Hf2Zr2TiC3N2 [C2/m, No. 12]; DFT-r2SCAN; V/N: 11.9 Å3/atom
ZnIn2S4 [I-4]; r2SCAN+rVV10; B0: 42 GPa
Zr2GeO6 [C2/c, No. 15]; DFT-r2SCAN; shear modulus μ: 68 GPa; E-modulus: 184 GPa
BiAsO3 [P2_1/m, No. 11]; r2SCAN+rVV10; magnetic moment per atom: 0.00 Bohr magnetons per atom
MnNiSi [P-62m]; DFT-r2SCAN; stabilisation of the most favourable collinear or non-collinear magnetic structure with respect to FM: 0.0 meV per magnetic atom
Er3CoI3 [P2_1/m, No. 11]; DFT-HSE06 (remark: 4f levels left out); calculated band gap Eg: 0.00 eV
(201) Sb2SeS2 surface [C2/m, No. 12]; r2SCAN+rVV10; E_surf: 0.20 J/m^2
(20-1) La2Gd4O9 surface [C2/m, No. 12], slab: large; the study of adsorption in HSE06 (starting from r2SCAN's structures); E_ads of OH (HSE06): 1.75 eV
Lu3Bi2O5Cl5 [P2_1/m, No. 11]; PBE0; calculated band gap Eg: 5.43 eV
NaY2TiO5Cl [P4/nmm, No. 129]; r2SCAN+rVV10; shear modulus μ: 53 GPa; E-modulus: 135 GPa
(102) LaAgSb2 surface [P4/nmm, No. 129]; r2SCAN+rVV10; work function: 3.87 eV
Ag7ZnGa7RhTe4S12 [P1]; DFT-r2SCAN; V/N: 22.9 Å3/atom